Computed values

Task: estimate the LDA result for PtSi (Fm-3m) (at 12 gigapascals).
Answer: density of states within about 0.2 eV of the Fermi level 0.382 states/eV per atom, mean Fermi velocity 10.10 10⁵ m/s and enthalpy relative to the Pnma structure 411.4 meV/atom

Q: What does PBEsol give for NiPdCoFe (Pmmm)?
A: The density of states within about 0.2 eV of the Fermi level is 0.766 states/eV per atom, the mean Fermi velocity is 3.526 10⁵ m/s, the spin polarisation near the Fermi level is -60.23 % and the largest spin moment on one atom is 2.895 μB.

Q: What does r2SCAN give for WMoRu2Co4 (Amm2)?
A: The density of states within about 0.2 eV of the Fermi level is 0.700 states/eV per atom.

Task: estimate the r2SCAN+D3(BJ) result for Ca2P (R-3m).
Answer: density of states within about 0.2 eV of the Fermi level 0.508 states/eV per atom and mean Fermi velocity 3.522 10⁵ m/s

Q: What does revTPSS give for Ta3Hf2C5 (R-3m) (under uniaxial strain of +0.5% in the [1-100] direction)?
A: The density of states within about 0.2 eV of the Fermi level is 0.251 states/eV per atom.

Q: What does rev-vdW-DF2 give for NbAs2 (I4/mmm)?
A: The density of states within about 0.2 eV of the Fermi level is 0.502 states/eV per atom and the mean Fermi velocity is 7.887 10⁵ m/s.

Task: estimate the LDA result for Hf2CS MAX phase (P63/mmc) (remark: doubtful).
Answer: density of states within about 0.2 eV of the Fermi level 0.183 states/eV per atom

Q: What does PBE+D3(BJ) give for MoTiS4 (P2/m) (in the WMoS4 lattice)?
A: The density of states within about 0.2 eV of the Fermi level is 0.502 states/eV per atom.

Task: estimate the PBE result for RuNi3Ge4 (Pm) (+2.4% uniaxial strain along [001]).
Answer: density of states within about 0.2 eV of the Fermi level 0.286 states/eV per atom

Q: What does optB88-vdW give for VTiHf2N4 (P4mm)?
A: The density of states within about 0.2 eV of the Fermi level is 0.517 states/eV per atom.

Task: estimate the PW91 result for ordered NiGe0.5Si0.5 (Pmm2).
Answer: density of states within about 0.2 eV of the Fermi level 0.321 states/eV per atom and mean Fermi velocity 5.770 10⁵ m/s

Task: estimate the PBEsol result for MoOSe (P4/nmm).
Answer: density of states within about 0.2 eV of the Fermi level 0.559 states/eV per atom, elastic constant C11 180.4 GPa, elastic constant C12 142.2 GPa, elastic constant C13 18.25 GPa, elastic constant C33 45.35 GPa and elastic constant C44 -0.88 GPa